DFT results

Task: estimate the GGA-PBE result for Ba<sub>2</sub>HfSi<sub>2</sub>O<sub>8</sub> (No. 100) (remark: doubtful).
Answer: hole mass (harmonic mean over directions) 4.287 m_e

Q: What does PBE+D3(BJ) give for NbW<sub>3</sub>Se<sub>5</sub>Te<sub>3</sub> (No. 8) ((100) biaxial strain, ε = +1%)?
A: The volume is 22.0 Å³/atom.

Task: estimate the GGA-PBE result for Pb<sub>2</sub>ZrTiO<sub>6</sub> (No. 25) (+2% [001] uniaxial strain, lateral dimensions fixed).
Answer: energy relative to the unstrained cell 0.452 meV/atom and uniaxial stress, positive in tension 0.871 GPa

Task: estimate the HSE06@PBE result for In<sub>2</sub>GeHfO<sub>7</sub> (No. 8) ((001) biaxial strain, ε = -1.5%).
Answer: calculated smallest direct gap 4.208 eV

Q: What does GGA-PBE give for SrRuO3 (I4/mcm) (-0.8% biaxial strain in the (001) plane)?
A: The strain normal to the (001) plane is 0.639 %.

Task: estimate the LDA result for Cd<sub>4</sub>HgZnS<sub>6</sub> (No. 8) (under 2 GPa).
Answer: hole mass (harmonic mean over directions) 0.208 m_e

Task: estimate the MS2 result for Nb2TaPdSi4 (Pm).
Answer: density of states within about 0.2 eV of the Fermi level 0.416 states/eV per atom

Q: What does MACE-MPA-0 (machine-learned potential) give for Ti<sub>3</sub>Si<sub>3</sub>N<sub>8</sub> (No. 174)?
A: The volume is 12.1 Å³/atom.

Q: What does PET-OMAD-S (machine-learned potential) give for ScInN<sub>2</sub> (No. 8) (uniaxially strained by -2.4% along [100])?
A: The volume is 11.8 Å³/atom.

Task: estimate the WC result for Sn (No. 74) (remark: doubtful: it includes the strain energy of another functional's geometry).
Answer: energy relative to the Pm-3m structure -58.04 meV/atom

Task: estimate the SevenNet-l3i5 (machine-learned potential) result for LiZnPS<sub>4</sub> (No. 82) ((001) biaxial strain, ε = -1.5%).
Answer: energy relative to the unstrained cell 0.908 meV/atom and mean in-plane stress, positive in tension -0.437 GPa

Q: What does r²SCAN give for SrGa2 (P6/mmm) (+0.8% uniaxial strain along [1-100])?
A: The density of states within about 0.2 eV of the Fermi level is 0.389 states/eV per atom, the mean Fermi velocity is 5.986 10⁵ m/s, the energy relative to the unstrained cell is 0.580 meV/atom and the uniaxial stress, positive in tension is 0.919 GPa.

Task: estimate the GGA-PBE result for Si<sub>2</sub>CGe (No. 8) ((010) biaxial strain, ε = -2.4%) (remark: doubtful).
Answer: energy relative to the unstrained cell 16.00 meV/atom

Q: What does GGA-PBE give for Au2AgSn (P-6m2) (-1% biaxial strain in the (0001) plane)?
A: The density of states within about 0.2 eV of the Fermi level is 0.449 states/eV per atom.

Q: What does GGA-PBE give for MnFeNiO<sub>4</sub> (No. 74)?
A: The density of states within about 0.4 eV of the Fermi level is 0.329 states/eV per atom and the largest spin moment on one atom is 3.166 μB.

Q: What does PET-OMAD-S (machine-learned potential) give for HfNb<sub>7</sub>N<sub>8</sub> (No. 65)?
A: The volume is 10.6 Å³/atom.

Q: What does HSE06@PBE give for fluorite-type BaCl<sub>2</sub> (uniaxially strained by +1.5% along [001])?
A: The calculated smallest direct gap is 6.825 eV.

Q: What does LDA give for SrCu<sub>2</sub>O<sub>2</sub> (No. 141) (remark: doubtful: it includes the strain energy of another functional's geometry)?
A: The formation energy is -1.55 eV/atom.

Q: What does GGA-PBEsol give for FeZn<sub>3</sub>C<sub>4</sub> (No. 71) (under 12 GPa)?
A: The density of states within about 0.2 eV of the Fermi level is 0.282 states/eV per atom.

Q: What does LDA give for A15 Mo<sub>3</sub>Ga (No. 223) ((001) biaxial strain, ε = -1%)?
A: The density of states within about 0.2 eV of the Fermi level is 0.460 states/eV per atom.

Task: estimate the LAK result for Bi<sub>2</sub>FeAlO<sub>6</sub> (No. 123).
Answer: density of states within about 0.2 eV of the Fermi level 0.076 states/eV per atom, spin polarisation near the Fermi level -11.56 % and largest spin moment on one atom 4.069 μB

Q: What does GGA-PBEsol give for Sr<sub>2</sub>InNbO<sub>6</sub> (No. 225) (remark: doubtful)?
A: The hole mass (harmonic mean over directions) is 1.284 m_e.

Q: What does GGA-PBEsol give for Fe<sub>3</sub>SO<sub>6</sub> (No. 146)?
A: The formation energy is -1.02 eV/atom.

Q: What does GGA-PBE give for PtInAl (F-43m)?
A: The density of states within about 0.2 eV of the Fermi level is 0.390 states/eV per atom and the mean Fermi velocity is 10.74 10⁵ m/s.